First-principles data

Within HISS, F on O's site next to In on Hf's site in monoclinic HfO2 (P21/c) (on the O site with 3 Hf neighbours at a mean 2.08 Å, net spin 1 μB at charge -1 and 0 μB at charge -2) (remark: one charge is never the lowest (negative U); it has rearranged away from the named sites; one vibration describes it poorly; from an extrapolated curve; such barriers missed their lab check, and real ones can be far lower) is found to have a classical activation energy for electron capture at charge -1, from the CC diagram of 0.31 eV and a Marcus-theory energy barrier to electron capture, initial charge -1 of 0.09 eV.
Within RPBE//r²SCAN+rVV10, the reaction Sn-O-H* + Zr(NMe2)4 → Sn-O-Zr(NMe2)3* + HNMe2 (next cycle's ligand exchange; following O-H* + SnCl4 → O-SnCl3* + HCl and then O-SnCl3* + H2O → O-SnCl2(OH)* + HCl and then O-SnCl2(OH)* + H2O → O-SnCl(OH)2* + HCl and then O-SnCl(OH)2* + H2O → O-Sn(OH)3* + HCl; the grafted Sn is bonded to one O and one OH of the surface) on (101) surface of α-cristobalite SiO2 with 4.9 Q³ silanols per nm² (1.63 nm² supercell) (remark: r2SCAN+rVV10 missed its lab check on barriers; no saddle was found; the barrier from the intact adsorbed state is unknown; the starting surface has a lower form) is found to have an overall ΔE‡ including the desorption step (greatest rise from any state to any that follows it) of 0.59 eV.
Within r2SCAN, Si on C's site next to interstitial F in 4H-SiC (P63mc) (on the hexagonal site of C, net spin 0 μB at charge +1 and 1 μB at charge 0, in a metastable form at charge +1) (remark: one charge is never the lowest (negative U)) is found to have a configuration-coordinate difference ΔQ between the q = +1 and q = 0 equilibrium geometries of 5.52 amu^½ Å and a max. atomic displacement, +1/0 of 0.93 angstrom.
Within HSE06, the complex formed by a substitutional B impurity at the Ga site and a substitutional Be impurity at the Ga site in wurtzite GaN (P63mc) (ground-state configuration in each charge state) (remark: not checked against measurements) is found to have a lowest principal elastic dipole moment at charge 0 (positive sign: defect expands the lattice) of -23.0 eV, a middle principal value of the elastic dipole tensor P_ij at q = 0 (positive = expands the crystal) of -22.8 eV and an elastic dipole tensor, max. principal value (q = 0, > 0 for expansion) of -14.2 eV.